r²SCAN predicts that LaCo<sub>2</sub>Al<sub>2</sub>B (No. 123) has a plasma frequency ω<sub>p</sub> of 3.40 eV, a √⟨v_F²⟩ of 4.05 ×10⁵ m/s, a figure of merit ρ<sub>0λ</sub> of 18.7 ×10⁻¹⁶ Ω m², a minimum unscreened plasma frequency of 3.02 eV, a maximum plasma frequency of 3.58 eV and a figure of merit ρλ along the optimal transport axis of 17.5 ×10⁻¹⁶ Ω m².

r²SCAN gives Ba3AgRu2O9 (P-3m1) a plasma frequency ω<sub>p</sub> of 1.11 eV, a √⟨v_F²⟩ of 1.20 ×10⁵ m/s, a figure of merit ρ<sub>0λ</sub> of 53.2 ×10⁻¹⁶ Ω m², a minimum unscreened plasma frequency of 0.22 eV, a maximum plasma frequency of 1.35 eV and a figure of merit ρλ along the optimal transport axis of 36.1 ×10⁻¹⁶ Ω m².

r²SCAN gives Zr6Pt7Ga16 (Fm-3m) a plasma frequency ω<sub>p</sub> of 2.80 eV, a √⟨v_F²⟩ of 4.20 ×10⁵ m/s and a figure of merit ρ<sub>0λ</sub> of 30.2 ×10⁻¹⁶ Ω m².

r²SCAN gives SrCu<sub>3</sub>Si (No. 129) a plasma frequency ω<sub>p</sub> of 5.22 eV, a √⟨v_F²⟩ of 5.92 ×10⁵ m/s, a figure of merit ρ<sub>0λ</sub> of 11.8 ×10⁻¹⁶ Ω m², a minimum unscreened plasma frequency of 4.60 eV, a maximum plasma frequency of 6.28 eV and a figure of merit ρλ along the optimal transport axis of 9.05 ×10⁻¹⁶ Ω m².

r²SCAN gives Fe2Pd3Pt (Cmmm) a plasma frequency ω<sub>p</sub> of 5.14 eV, a √⟨v_F²⟩ of 4.69 ×10⁵ m/s, a figure of merit ρ<sub>0λ</sub> of 11.2 ×10⁻¹⁶ Ω m², a minimum unscreened plasma frequency of 4.87 eV, a maximum plasma frequency of 5.62 eV and a figure of merit ρλ along the optimal transport axis of 9.90 ×10⁻¹⁶ Ω m².

r²SCAN predicts that YNiGe (No. 62) has a plasma frequency ω<sub>p</sub> of 3.54 eV, a √⟨v_F²⟩ of 3.95 ×10⁵ m/s, a figure of merit ρ<sub>0λ</sub> of 16.3 ×10⁻¹⁶ Ω m², a minimum unscreened plasma frequency of 3.09 eV, a maximum plasma frequency of 4.27 eV and a figure of merit ρλ along the optimal transport axis of 10.9 ×10⁻¹⁶ Ω m².

r²SCAN predicts that LiAcMgPt<sub>2</sub> (No. 119) has a plasma frequency ω<sub>p</sub> of 4.39 eV, a √⟨v_F²⟩ of 6.07 ×10⁵ m/s, a figure of merit ρ<sub>0λ</sub> of 16.5 ×10⁻¹⁶ Ω m², a minimum unscreened plasma frequency of 4.01 eV, a maximum plasma frequency of 5.07 eV and a figure of merit ρλ along the optimal transport axis of 13.0 ×10⁻¹⁶ Ω m².

r²SCAN predicts that Mg<sub>3</sub>Ti<sub>3</sub>In<sub>2</sub> (No. 38) has a plasma frequency ω<sub>p</sub> of 2.43 eV, a √⟨v_F²⟩ of 3.51 ×10⁵ m/s, a figure of merit ρ<sub>0λ</sub> of 32.5 ×10⁻¹⁶ Ω m², a minimum unscreened plasma frequency of 2.03 eV, a maximum plasma frequency of 2.71 eV and a figure of merit ρλ along the optimal transport axis of 28.5 ×10⁻¹⁶ Ω m².

r²SCAN predicts that Mn<sub>2</sub>P (No. 129) has a plasma frequency ω<sub>p</sub> of 2.37 eV, a √⟨v_F²⟩ of 2.44 ×10⁵ m/s, a figure of merit ρ<sub>0λ</sub> of 24.5 ×10⁻¹⁶ Ω m², a minimum unscreened plasma frequency of 1.24 eV, a maximum plasma frequency of 2.77 eV and a figure of merit ρλ along the optimal transport axis of 18.8 ×10⁻¹⁶ Ω m².

r²SCAN gives Ta<sub>5</sub>VSn<sub>2</sub> (No. 115) a plasma frequency ω<sub>p</sub> of 2.41 eV, a √⟨v_F²⟩ of 2.13 ×10⁵ m/s, a figure of merit ρ<sub>0λ</sub> of 19.9 ×10⁻¹⁶ Ω m², a minimum unscreened plasma frequency of 2.29 eV, a maximum plasma frequency of 2.62 eV and a figure of merit ρλ along the optimal transport axis of 18.3 ×10⁻¹⁶ Ω m².

r2SCAN+rVV10 predicts that Y4In3Te8 (C2/m) has a plasma frequency ω<sub>p</sub> of 1.77 eV, a √⟨v_F²⟩ of 2.82 ×10⁵ m/s, a figure of merit ρ<sub>0λ</sub> of 48.7 ×10⁻¹⁶ Ω m², a minimum unscreened plasma frequency of 1.01 eV, a maximum plasma frequency of 2.07 eV and a figure of merit ρλ along the optimal transport axis of 36.8 ×10⁻¹⁶ Ω m².

r2SCAN+rVV10 predicts that LaGeBi (No. 63) has a plasma frequency ω<sub>p</sub> of 4.71 eV, a √⟨v_F²⟩ of 9.17 ×10⁵ m/s, a figure of merit ρ<sub>0λ</sub> of 23.2 ×10⁻¹⁶ Ω m², a minimum unscreened plasma frequency of 1.74 eV, a maximum plasma frequency of 6.03 eV and a figure of merit ρλ along the optimal transport axis of 16.0 ×10⁻¹⁶ Ω m².